Crystal, Functional, Remark, Result
PtSSe/PtTeSe vdW heterojunction, r²SCAN+rVV10 with HSE06 band edges, -, electron barrier from the lower sheet into the upper 0.546 eV
Ir(111) on YAlO3(001) (orthorhombic perovskite structure), r²SCAN+rVV10, this method failed a lab check: a work of adhesion's change between two substrates, work of separation 1.67 J/m²; work of adhesion (at most twice the metal's surface energy) 1.67 J/m²; contact angle 115 degrees
Pm-3m Rb3AuO(110) on Cmcm Sr2Ta2O7(010), r²SCAN+rVV10, -, work of separation 0.80 J/m²; shortest distance across 2.30 Å; interface dipole -2.07 eV
amorphous La0.6Y0.4O1.5 on 4H-SiC, r²SCAN with hybrid band edges, a learned potential made the glass, hole barrier 2.122 eV
GaP(110) (F-43m)/ZnGeP2(110) (I-42d) stack, hybrid DFT (HSE06), not checked against measurements, valence offset (film less substrate) -0.10 eV; conduction offset (film less substrate) 0.25 eV
Co(0001) on Zr-terminated SrZrO3(010) (orthorhombic perovskite structure), r²SCAN+rVV10 with HSE06 band edges, -, electron barrier 2.01 eV
Pmn21 Cu2HgSiS4(110) on P63/m Ba4Ta2O9(10-12), r²SCAN+rVV10 with HSE06 band edges, -, valence offset (film less substrate) 1.93 eV; conduction offset (film less substrate) -2.03 eV
CaMg2As2(0001) (P-3m1)/Si3N4(10-10) (P31c) stack, r²SCAN+rVV10 with HSE06 band edges, -, valence offset (film less substrate) 1.75 eV; conduction offset (film less substrate) -2.55 eV